DFT results

Ba3 Ge1 O9 Si2 (R-3m, No. 166); rigid-ion Morse (force field) (remark: doubtful: the cell and its end members may not have kept one structure); mixing enthalpy with respect to R-3m BaSiO3 and R-3m BaGeO3: 30.61 meV per atom